Computed values

1. Ta5GaB2 (I4/mcm): DFT-r2SCAN real part of the dielectric constant at a wavelength of 633 nm 4.2, imaginary dielectric function ε2(633 nm) 20
2. TiNb2Au (P4/mmm): DFT-r2SCAN real part of the dielectric constant at a wavelength of 633 nm -8.3, imaginary dielectric function ε2(633 nm) 24
3. SrGa4Sn4 (P42/nmc): DFT-r2SCAN real part of the dielectric constant at a wavelength of 633 nm -26, imaginary dielectric function ε2(633 nm) 32
4. Ca4In2Ga (R-3m): DFT-r2SCAN real part of the dielectric constant at a wavelength of 633 nm -9.2, imaginary dielectric function ε2(633 nm) 14
5. Sc2MgPd3 (P-3m1): DFT-r2SCAN real part of the dielectric constant at a wavelength of 633 nm -4.3, imaginary dielectric function ε2(633 nm) 4.5
6. Nb4PtC2 (Cmcm): DFT-r2SCAN real part of the dielectric constant at a wavelength of 633 nm -2.6, imaginary dielectric function ε2(633 nm) 23
7. Pd5Pt2Cu (I4/mmm): DFT-r2SCAN real part of the dielectric constant at a wavelength of 633 nm -20, imaginary dielectric function ε2(633 nm) 19
8. Pd2PtSb (P4/mmm): DFT-r2SCAN real part of the dielectric constant at a wavelength of 633 nm 4.3, imaginary dielectric function ε2(633 nm) 41